[r²SCAN+rVV10] butanal adsorbed on bare Mo(110), non-dissociative adsorption, θ = 0.89 nm⁻² (remark: this method missed its lab check): adsorption energy, defined as E(adsorbate/surface) − E(surface) − E(free adsorbate) = -2.60 eV
[ωB97X-D3(BJ)] silylation channel of the gas-phase MoO2F2 + Si2H6 reaction leading to MoO2(SiH3)F + SiH3F: S(TS) − S(separated reactants) at 298 K and 1 bar on the singlet spin surface = -167.9 J/(mol K), change in zero-point energy on going from the free reactants to the singlet transition state = 7.1 kJ mol⁻¹
[r²SCAN-D4//ωB97X-D3(BJ)] product complex of the gas-phase reaction WCl5 + Si(OCH3)(OSiH3)3 → W(OSi(OSiH3)3)Cl4 + CH3Cl, doublet; second reactant: a molecular model of a methoxy group; surface modeled: silica (remark: not checked against measurements; strong spin-orbit coupling is left out): enthalpy at 298 K with respect to the infinitely separated reactants = -100.3 kJ mol⁻¹
[r²SCAN + transition-state theory with r²SCAN vibrations] missing lutetium atom on the L12 Al3Lu(100) surface terminated by a mixed aluminum–lutetium layer, lowest-energy termination, no surface reconstruction (remark: this method missed its lab check on pure metals' adatoms; uses lower magnetic states in which it wasn't relaxed; an unusually large prefactor, for which the harmonic approximation is untested): log₁₀(D_d / cm² s⁻¹) at 300 °C = -22.1, log10 of the surface mass-transport diffusivity δD (cm³/s) at 100 °C, stoichiometric crystal = -49.5, log10 of the surface mass-transport diffusivity δD (cm³/s) at 300 °C, stoichiometric crystal = -34.6, log10 of the surface mass-transport diffusivity δD (cm³/s) at 400 °C, stoichiometric crystal = -30.5
[B3LYP-D4/C-PCM with 12 explicit outer waters] [VF3(H2O)3]⁺(aq), octahedrally coordinated, doublet spin state: mean bond length ⟨V–F⟩ = 1.810 Å, average V–O_w bond distance = 1.983 Å, number of solute–H···OH₂ hydrogen bonds to the outer waters = 6, number of H-bonds accepted from outer-shell waters = 2
[PBE0-D3(BJ)//ωB97X-D3(BJ)] gas-phase dissociative electron attachment e⁻ + PMe2(SMe) → PMe(SMe)⁻ + CH3 (remark: not checked against measurements): thermodynamic threshold energy at 0 K = 1.82 eV
[r²SCAN+rVV10] a 4-atom Ag cluster on bare InP(110), lowest heaped or upright form (remark: an atom lies within the surface): shortest Ag-Ag bond length in the cluster = 2.77 Å, shortest adsorbate–P(surface) distance = 2.50 Å, sum of the Bader charges of the cluster atoms = 0.21 e, total Hirshfeld spin moment of the cluster = 0.0 μ_B, cluster–substrate binding energy excluding the relaxation of the detached cluster (positive = bound) = 6.99 eV
[rev-vdW-DF2] reaction RhCp(CO)2* → Rh(CO)2* + (Cp)* on Rh(111) precovered with 5.1 H per nm², 1.57 nm² of surface per periodic cell (remark: this method missed its lab check on clean surfaces' barriers; only an estimate, as no saddle converged; DFT didn't follow the whole path; the clean surface's value is doubtful; it binds differently on the clean surface): change in apparent activation energy relative to the clean surface, both measured from the gas phase = 0.13 eV